At the CCSD(T)//ωB97X-D3(BJ) level, the electron-induced cleavage of a free AlF2(NH2) molecule into neutral AlF2, the NH2⁺ fragment ion and 2 outgoing electrons (remark: not checked against measurements) shows a thermochemical threshold Eth(0 K) of 15.75 eV. According to RPBE//rev-vdW-DF2, the surface reaction Ti(N(CH3)2)2Cl2(ads) + AlH3(ads) → Ti(N(CH3)2)2Cl(ads) + AlH3Cl(ads) on aluminum-terminated Al3Ti(110) has an activation barrier with respect to the separately adsorbed reactants of 0.78 eV. According to r²SCAN+rVV10, the reaction Si-N + HCl → Si-Cl + H-N of one molecule with one Si-N bond in a-Si3N4 (local geometry of one bond selected for a low transition state: length 1.77 Å, Si–N–Si angles involving it 108° and 123°, 4 N nearest neighbours at the attacked Si, 3 Si at the leaving N) (remark: a learned potential made the glass; the molecule splits at another bond first; the attacked bond doesn't fully break) has a zero-point contribution to the energy of reaction (referenced to the isolated molecule and pristine glass) of 0.18 eV. According to HSE06 on r²SCAN+rVV10 geometries, an isolated slab with 2 metal-atom layers built from bulk P42/nmc ZrO2 in the (110) orientation (3.6 × 3.6 × 5.2 Å cell setting, bare surfaces, lateral lattice parameters relaxed under symmetry constraints, areas from the unrelaxed slab) (remark: not checked against measurements; the film left that phase as it relaxed, and what it became depends on the search) has a slab energy in excess of the bulk crystal divided by the total area of both surfaces of 2.225 J/m^2, an energy with respect to the bulk monoclinic (P21/c) phase of 1932.2 meV per cation and an abs. face-to-face vacuum-level offset of 0.00 eV. According to transition-state theory on RPBE//r²SCAN+rVV10, the reaction AsH3(g) → AsH2* + H* (dissociative adsorption; AsH2 goes to the Si atom and H to the Sb atom) at the two atoms of one dimer (bare Si and bare Sb) on clean Si(001)-(2×1) surface (A = 2.36 nm² per surface cell) (remark: r2SCAN+rVV10 missed its lab check on barriers; a barrierless path may exist; a lower path may exist) has a log10 r (r in s⁻¹ per free site), from the gas phase at 1 Torr and 400 °C of -2.7, a log10 r (r in s⁻¹ per free site), from the gas phase at 1 Torr and 600 °C of -1.3, a log10 r (r in s⁻¹ per free site), from the gas phase at 1 Torr and 800 °C of -0.4 and a log10 r (r in s⁻¹ per free site), from the gas phase at 1 Torr and 1000 °C of 0.2. According to rev-vdW-DF2 on r²SCAN+rVV10 geometries, the reaction Si-O + HF → Si-F + H-O of one molecule with one Si-O bond in organosilicate glass (SiCOH) with CH3/Si = 2/3 (Si27C18O45H54 model) (single typical site: bond length 1.63 Å, Si under attack with 3 O and 1 C neighbors, departing O with 2 Si neighbors and a bond angle of 145°) (remark: not checked against measurements; the glass is a bond-switching model) has a ΔE(free molecule + empty glass → pre-reaction complex) of -0.35 eV. At the r2SCAN meta-GGA level, Al migration by the vacancy mechanism in Re (P63/mmc) (on Re's site, paired with a vacancy of Re) shows a net atomic charge of Al from Bader analysis, lowest-energy state of 1.94 e, an Al magnetic moment in the lowest-energy configuration of 0.0 μB, a relaxation volume in the lowest-energy state of -4.7 Å3 and a shortest Al-Re distance in the lowest-energy state of 2.71 Å. At the r²SCAN+rVV10 level, a 6-layer stack of InSe in AbbA BccB CaaC AbbA BccB CaaC stacking (atomic planes listed from the bottom, A/B/C for anions and a/b/c for cations) shows a unit-cell parameter frozen at the single-layer value of 4.005 Å. At the scalar-relativistic LDA level, the beryllium–niobium neutral-atom pair in isolation (vs. Ecm, classical scattering on the repulsive part of V(r), lowest state found) (remark: not checked against measurements) shows a σMT(E = 100 eV) of 2.19 Å², a σMT(E = 300 eV) of 1.19 Å², a σMT(E = 1000 eV) of 0.527 Å² and a σMT(E = 3000 eV) of 0.212 Å². According to transition-state theory on r²SCAN+rVV10, the reaction Si-O + HBr → Si-Br + H-O of one molecule with one Si-O bond in glassy phosphosilicate network of composition Si32P4O74 with 0.125 P atoms per Si (for one representative 1.61 Å Si–O bond, attacked Si coordinated by 4 O, leaving O by 2 Si, Si–O–Si angle 162°) (remark: not checked against measurements; the glass is a bond-switching model; the attacked bond doesn't fully break; no tunnelling or back reaction) has a base-10 logarithm of the ZPE-inclusive rate prefactor in s⁻¹ at 900 °C of 12.0. At the scalar-relativistic r²SCAN level, an isolated pair of neutral Ti and Pd atoms (lowest electronic state found) shows an energy of the next electron configuration found above the lowest at 0.45 Å separation of 0.61 eV, an energy of the next electron configuration found above the lowest at 0.5 Å separation of 0.11 eV, an energy of the next electron configuration found above the lowest at 0.6 Å separation of 0.20 eV, an energy of the next electron configuration found above the lowest at 0.7 Å separation of 0.68 eV, an energy of the next electron configuration found above the lowest at 0.9 Å separation of 0.88 eV and an energy of the next electron configuration found above the lowest at 1 Å separation of 0.42 eV. According to G0W0@r²SCAN + r²SCAN relaxation energies, a tin substitutional on aluminum in Al7BN8 (Cm) (ordered compound, not a random alloy, Wyckoff site 4b, 4 × N at d_avg = 1.90 Å) (remark: a charge may not be stable; the host's gap may be too narrow; not converged with the cell's size; not checked against measurements) has a (+/0) donor level above the valence band of 4.26 eV and a (0/−) acceptor level above the valence band of 4.23 eV.